Calculated properties

Compound	Symmetry	System	Theory	Result
(001)-oriented LuB2C2 surface	P4/mbm, #127	outermost layer Lu, subsurface B2C2 and, on the other side, outermost layer B2C2, subsurface Lu	DFT-r2SCAN	mean E_surf 1.78 J m⁻²; mean surface stress (f_xx + f_yy)/2 (tension positive) 1.6 N/m
BiYO4	P2/c, #13	self-trapped hole (STH)	DFT-r2SCAN	self-trapping energy 0.31 eV; level position above the VBM 0.97 eV; lattice distortion energy 0.66 eV
Hf2ON2	P1, #1	F dopant on an O site (F_O), 1a site at (0.52, 0.99, 0.7)	DFT-HSE06	E(+1/0) - E_VBM 3.15 eV; donor ionization energy (+1/0) 0.01 eV
(103)-oriented Sc2Se3 surface	Fddd, #70	outermost layer Sc2Se3, subsurface Sc2Se3	DFT-r2SCAN	surface energy 0.48 J m⁻²
ordered ZnSe0.875S0.125	F-43m, #216	F dopant on a S site (F_S)	r2SCAN with HSE06 band edges	E(+1/-1) - E_VBM 2.00 eV; E_CBM - E(+1/-1) 0.47 eV
(10-1)-oriented NbTa5C6 surface	C2/m, #12	outermost layer NbTa5C6, subsurface NbTa5C6	DFT-r2SCAN	directionally averaged tensile surface stress 4.7 N/m
(001)-oriented RhNb surface	P4/mmm, #123	outermost layer a half-occupied layer of Rh, subsurface Nb	DFT-r2SCAN	directionally averaged tensile surface stress 1.8 N/m
beta-Mo2N	-	dilute vanadium dopant on a Mo site	DFT-r2SCAN	solution enthalpy at the solid solubility limit 0.50 eV; volume change -2.6 Å³ per solute atom
(100)-oriented AuRuSc2 surface	P4/mmm, #123	outermost layer a half-occupied layer of Sc, subsurface RuAu	DFT-r2SCAN	surface energy 2.04 J m⁻²
BaP2O6	P212121	(001) surface, ending in O over O and P, from the bulk band edges	DFT-r2SCAN	electron affinity χ 1.41 eV
scheelite-type ZnCaF4	-	Al dopant on a Zn site (Al_Zn)	r2SCAN with HSE06 band edges	E(+1/0) - E_VBM 6.59 eV; donor ionization energy (+1/0) 1.16 eV
(111)-oriented Hf3GeO8 surface	P-43m, #215	outermost layer O, subsurface 3 O and, on the other side, outermost layer 3 O, subsurface O	DFT-r2SCAN	mean E_surf 1.46 J m⁻²; energy of occupied surface states above the valence band maximum 0.86 eV; depth of empty surface states below the conduction band minimum 0.41 eV; mean surface stress (f_xx + f_yy)/2 (tension positive) 3.3 N/m
BaBPO5	P3221	interstitial O	r2SCAN with HSE06 band edges	ZPL (e⁻ capture at q = 0) 4.40 eV; lattice relaxation energy for electron capture by the 0 charge state 4.85 eV
(001)-oriented Y3SiTe2 surface	Immm, #71	outermost layer Te, subsurface Y	r2SCAN+rVV10	change in distance of the outermost Te atoms from the slab midplane on relaxation 0.09 Å
Gd2MoTiO7	I41/a, #88	configurationally random alloy	r2SCAN+U	mixing enthalpy 6.5 meV/atom; enthalpic interaction parameter 0.144 eV per shared site; theoretical density 6.96 g cm⁻³; departure of the cell volume from Vegard's law (positive if larger) 0.1 %
(110)-oriented AlNbMn2 surface	Fm-3m, #225	outermost layer AlNbMn2, subsurface AlNbMn2	DFT-r2SCAN	directionally averaged tensile surface stress 0.9 N/m